Calculated properties

- BaPdO<sub>2</sub>(110) surface (Cmcm): r²SCAN IP 2.41 eV
- VW (Fd-3m): PBEsol magnetic moment 0.00 μ_B/atom
- La<sub>2</sub>AcS<sub>4</sub>(023) surface (Cmcm): PBEsol work function 3.48 eV
- ZrCrSi (P4/nmm), (001) surface: r²SCAN surface energy 2.00 J/m²
- Ni<sub>23</sub>B<sub>6</sub> (Fm-3m): r²SCAN calculated density 8.51 g/cm³, signed distance to the hull of all other phases (positive above) 29 meV atom⁻¹, atomisation energy per atom 5.14 eV per atom, total DOS at the Fermi energy 0.74 per eV per atom
- CaLaAlGeO<sub>6</sub>(11-20) surface (R3): r²SCAN surface energy 1.49 J/m²
- ErCl<sub>2</sub> (P6<sub>3</sub>/mmc): HSE06 (remark: 4f levels left out) theoretical energy band gap 1.35 eV
- Be<sub>2</sub>TiO<sub>4</sub> (R-3): HSE06 theoretical energy band gap 5.55 eV
- Bi<sub>2</sub>CoIrSe<sub>2</sub> (P2<sub>1</sub>): r2SCAN+rVV10 (remark: the magnetic order is undecided) magnetic moment 0.02 μ_B/atom
- InGaS3 (R3m): r2SCAN+rVV10 formation energy from the elements -0.78 eV per atom
- MnPt<sub>4</sub>Al<sub>3</sub> (I4/mmm): r²SCAN K<sub>0</sub> 197 GPa
- SrAu<sub>2</sub>SiS<sub>4</sub> (I222): r²SCAN magnetic moment 0.00 μ_B/atom
- Ni3Ga2Al (Cmmm): PBEsol theoretical energy band gap 0.00 eV
- Cu2SiSe3 (Cc): the study of doping limits (r2SCAN, against HSE06's band edges) p-type pinning level E<sub>pin</sub> − E<sub>VBM</sub> -0.58 eV, n-type Fermi-level pinning position below the conduction band edge 0.71 eV
- NaTlF4 (P63mc): r2SCAN+rVV10 theoretical energy band gap 3.19 eV
- Ta55Sb8Se10 (I4/mmm): r²SCAN volume 19.6 Å³ per atom
- LaMgNF2 (P4/mmm): r²SCAN volume 12.8 Å³ per atom
- Ag<sub>8</sub>In<sub>8</sub>AsTe<sub>7</sub>S<sub>7</sub>At (P1), ISPIN = 1: HSEsol theoretical lowest direct bandgap 0.89 eV, calculated density 5.79 g/cm³
- Li<sub>3</sub>TeF (Pm-3m): r²SCAN calculated density 3.76 g/cm³, signed distance to the hull of all other phases (positive above) 76 meV atom⁻¹, atomisation energy per atom 3.49 eV per atom
- Hf<sub>2</sub>TaW<sub>3</sub>(10-12) surface (P-3m1): r²SCAN surface energy 2.57 J/m²
- NaLiCaI4 (Pnma): PBEsol, at the ground state's structure estimated E<sub>C</sub> − E_5d(Ce³⁺) 1.99 eV
- Na4Li3Ag2Mg3Te8 (P3m1): r²SCAN calculated density 4.22 g/cm³, signed distance to the hull of all other phases (positive above) 27 meV atom⁻¹, atomisation energy per atom 2.84 eV per atom, total DOS at the Fermi energy 0.30 per eV per atom
- Cs<sub>2</sub>(SH)(SeH) (Pm), (111) surface plane: r2SCAN+rVV10 surface energy 0.19 J/m²
- Ni3Sn-type LaAl3 (P63/mmc), (10-10) surface: r²SCAN work function 2.80 eV
- Tl<sub>2</sub>Ru<sub>2</sub>O<sub>7</sub> (Fd-3m), neutral point defect V<sub>O</sub>: r²SCAN total magnetic moment difference (cell with one vacancy minus perfect cell) 0.01 μ_B
- CdInAsTe (Pmn21): r²SCAN volume 31.6 Å³ per atom
- K2MgSn (P21/m): r²SCAN calculated density 2.47 g/cm³, signed distance to the hull of all other phases (positive above) -35 meV atom⁻¹, atomisation energy per atom 1.91 eV per atom
- orthorhombic LaInO<sub>3</sub>(121) surface (Pnma): r²SCAN IP 6.01 eV
- BaCdS2 (Pnma), (101) surface: r2SCAN+rVV10 surface energy 0.62 J/m²
- SrPdO<sub>3</sub> (Pnma): r²SCAN formation energy from the elements -1.65 eV per atom
- Sc<sub>3</sub>CO<sub>2</sub> (C2/m): r²SCAN magnetic moment 0.00 μ_B/atom
- La<sub>4</sub>Ni<sub>17</sub>Ru<sub>3</sub>(0001) surface (P-62m): r²SCAN surface energy 1.99 J/m²